{"formula": "Si", "sg": "Fd-3m", "case": "interstitial W at the Lomer edge dislocation, Burgers vector 1/2⟨110⟩, line along ⟨110⟩, glide plane (001), core structure: 5/7 ring, one defect per 15.4 Å of line", "xc": "r2SCAN", "remark": "the crystal between the cell's cores is strongly sheared", "W nearest-neighbour distance at the dislocation core (q = 0) [angstrom]": 2.39, "Loewdin partial charge of the tungsten atom at the dislocation core, for overall defect charge 0 [e]": 0.24, "distance of the lowest-energy site from the dislocation core centre, charge state 0 [angstrom]": 4.7, "excess Voronoi volume of its most stable site in the clean dislocation core, for charge state 0 [%]": 1.6}
{"formula": "Al", "sg": "Fm-3m, cubic", "case": "substitutional W (Al site) at the 1/2⟨110⟩ dislocation of edge character, Burgers vector 1/2⟨110⟩, line along ⟨112⟩, glide plane (111), one defect per 9.8 Å of line", "xc": "PBEsol", "shortest bond length of W at the dislocation core [angstrom]": 2.69, "net charge of W at the dislocation core from Löwdin population analysis [e]": 0.04, "lowest-energy site to core center distance [angstrom]": 4.7, "Voronoi excess volume of its most favourable core site before segregation [%]": -2.4}